First-principles data

MACE-MPA-0 (machine-learned potential) gives CuAg2Se (C2/m) a shear modulus (Hill average) of 11.96 GPa, a Young's modulus (Hill average) of 33.66 GPa, a Poisson's ratio (Hill average) of 0.407, a longitudinal speed of sound in a polycrystal of 3.077 km/s, a transverse speed of sound in a polycrystal of 1.219 km/s and an elastic Debye temperature of 155.6 K. SevenNet-l3i5 (machine-learned potential) gives Ba<sub>2</sub>MgZnN (P4/mmm) a shear modulus (Hill average) of 15.90 GPa, a Young's modulus (Hill average) of 39.52 GPa, an elastic constant C11 of 44.12 GPa, an elastic constant C12 of 7.03 GPa, an elastic constant C13 of 16.51 GPa and an elastic constant C33 of 73.28 GPa. MACE-MPA-0 (machine-learned potential) gives Ni<sub>3</sub>Mo<sub>2</sub>Al (P4/mmm) a shear modulus (Hill average) of 83.60 GPa, a Young's modulus (Hill average) of 222.2 GPa, an elastic constant C11 of 312.1 GPa, an elastic constant C12 of 164.9 GPa, an elastic constant C13 of 183.4 GPa and an elastic constant C33 of 263.8 GPa. MACE-MPA-0+D3(BJ) (machine-learned potential) predicts that MgZrS<sub>2</sub> (P6<sub>3</sub>/mmc) has a shear modulus (Hill average) of 64.07 GPa, a Young's modulus (Hill average) of 162.9 GPa, an elastic constant C11 of 197.0 GPa, an elastic constant C12 of 82.40 GPa, an elastic constant C13 of 72.19 GPa and an elastic constant C33 of 220.3 GPa. MACE-MPA-0 (machine-learned potential) gives Mn<sub>3</sub>Hg<sub>3</sub>S<sub>4</sub>Te<sub>2</sub> (P3m1) a shear modulus (Hill average) of 12.77 GPa, a Young's modulus (Hill average) of 34.55 GPa, an elastic constant C11 of 60.92 GPa, an elastic constant C12 of 34.84 GPa, an elastic constant C13 of 27.70 GPa and an elastic constant C33 of 53.62 GPa. PET-OMat-S (machine-learned potential) gives PdFeO<sub>2</sub> (R-3m) a shear modulus (Hill average) of 64.47 GPa, a Young's modulus (Hill average) of 168.7 GPa, an elastic constant C11 of 210.5 GPa, an elastic constant C12 of 81.42 GPa, an elastic constant C13 of 88.82 GPa and an elastic constant C33 of 460.3 GPa. PET-OMat-S (machine-learned potential) predicts that Hf2Co2SiGe3 (Amm2) has a shear modulus (Hill average) of 37.65 GPa, a Young's modulus (Hill average) of 104.2 GPa, a Poisson's ratio (Hill average) of 0.383, a longitudinal speed of sound in a polycrystal of 4.558 km/s, a transverse speed of sound in a polycrystal of 1.983 km/s and an elastic Debye temperature of 266.7 K. rVV10 gives C7H3F2P (P21/m) a shear modulus (Hill average) of 3.38 GPa, a Young's modulus (Hill average) of 9.15 GPa and a Poisson's ratio (Hill average) of 0.353.